Simulation summary

Compound	Space group	System	Method	Result
cubic In3AlAs4	P-43m	In-site Rh, an ordered alloy	r²SCAN+rVV10	net atomic charge of Rh from Bader analysis, defect charge state +2 -0.04 e; net atomic charge of Rh from Bader analysis, defect charge state +1 -0.02 e
C-type dysprosium(III) oxide	-	Dy-site Rh, on the 8a site with 6 O neighbours at a mean 2.28 Å	DFT (r2SCAN)	net atomic charge of Rh from Bader analysis, defect charge state +3 1.95 e; net atomic charge of Rh from Bader analysis, defect charge state +2 1.82 e; net atomic charge of Rh from Bader analysis, defect charge state +1 1.61 e; net atomic charge of Rh from Bader analysis, defect charge state 0 1.32 e; net atomic charge of Rh from Bader analysis, defect charge state -1 0.98 e; net atomic charge of Rh from Bader analysis, defect charge state -2 0.60 e
cubic strontium titanium oxide	Pm-3m	Ti-site Rh	DFT (r2SCAN)	net atomic charge of Rh from Bader analysis, defect charge state +2 2.00 e; net atomic charge of Rh from Bader analysis, defect charge state +1 1.86 e; net atomic charge of Rh from Bader analysis, defect charge state 0 1.68 e; net atomic charge of Rh from Bader analysis, defect charge state -1 1.45 e
zinc(II) selenide (ZnSe)	-	Zn-site Rh	DFT (r2SCAN)	net atomic charge of Rh from Bader analysis, defect charge state +2 0.41 e; net atomic charge of Rh from Bader analysis, defect charge state +1 0.42 e; net atomic charge of Rh from Bader analysis, defect charge state 0 0.43 e; net atomic charge of Rh from Bader analysis, defect charge state -1 0.22 e